When GaSc$_3$O$_6$ (R-3) (for T = 300 K) is calculated with DFT (r2SCAN), the lattice thermal conductivity within one 100 nm grain (a) is 7.9 W/(m K), the lattice thermal conductivity within one 100 nm grain (b) is 7.9 W/(m K) and the lattice thermal conductivity within one 100 nm grain (c) is 7.0 W/(m K).
We ran HSE06 + SOC on AgYOTe (P4/nmm) and found that its undoped Seebeck coefficient (900 K) is 249 μV/K.
When Cu2GaAlSe2S2 (C2) (at 300 K) is calculated with DFT (r2SCAN), the lattice thermal conductivity (a) is 6.1 W/(m K), the lattice thermal conductivity (b) is 6.3 W/(m K) and the lattice thermal conductivity (c) is 6.7 W/(m K).
We ran DFT (r2SCAN) on ReNa$_3$O$_5$ (P3$_1$21) (remark: signs depend on the cell's orientation) and found that its piezoelectric stress coefficient (e11) is 0.37 C/m² and its piezoelectric stress coefficient (e14) is -0.05 C/m².
When LiRhS2 (P-3m1) (at 300 K) is calculated with DFT (r2SCAN), the median speed (heat carriers along the best direction) is 3.1 km/s and the median lifetime (heat carriers along the best direction) is 6.5 ps.
We ran HSE06 + SOC on electrons in the conduction band of ScRbO$_2$ (R-3m) and found that its highest power factor over relaxation time (300 K) is 11 ×10¹⁰ W/(m K² s), its highest power factor over relaxation time (600 K) is 31 ×10¹⁰ W/(m K² s) and its highest power factor over relaxation time (900 K) is 56 ×10¹⁰ W/(m K² s).
We ran DFT (r2SCAN) on Fe$_2$SrOS$_2$ (Pmmn) and found that its rms displacement along one axis at 0 K (Sr) is 0.044 Å, its rms displacement along one axis at 0 K (Fe) is 0.047 Å, its rms displacement along one axis at 0 K (O) is 0.060 Å and its rms displacement along one axis at 0 K (S) is 0.052 Å.
When Ga$_2$Bi$_2$BaO$_7$ (C2) (for T = 300 K) is calculated with DFT (r2SCAN), the median free path (heat carriers) is 18 nm, the median speed (heat carriers) is 1.7 km/s and the median lifetime (heat carriers) is 11 ps.
When ZrGe$_2$ (Cmcm) (for T = 300 K) is calculated with DFT (r2SCAN) (remark: metallic, and in good metals electrons carry most of the heat; the lattice part leaves out scattering by electrons, so may be too high), the electronic thermal conductivity by Wiedemann Franz at 300 K is 27 W/(m K), the lattice thermal conductivity is 14 W/(m K), the isotopically pure lattice thermal conductivity is 16 W/(m K), the lattice thermal conductivity in 100 nm grains is 10 W/(m K), the lattice thermal diffusivity is 6.6 mm²/s, the isochoric heat capacity is 2.14 MJ/(m³ K) and the heat capacity weighted anharmonic linewidth percent of frequency is 0.58.
When CoNiP$_4$O$_{12}$ (C2/c) is calculated with r2SCAN+U (remark: without LO-TO splitting), the top optical phonon is 1341 cm⁻¹.
We ran r2SCAN+U on GaCoTeO$_6$ (P4$_2$nm) (for T = 600 K) and found that its cubic forces at classical thermal displacements percent of harmonic is 17, its four phonon percent of heat carrying phonons scattering is 6 and its tunnelling percent of conductivity is 4.
We ran DFT (r2SCAN) on Ga$_2$ZnSe$_2$S$_2$ (C2) and found that its nearest neighbours (Ga–S) is 2.30 Å, its nearest neighbours (Zn–S) is 2.35 Å and its nearest neighbours (Ga–Se) is 2.40 Å.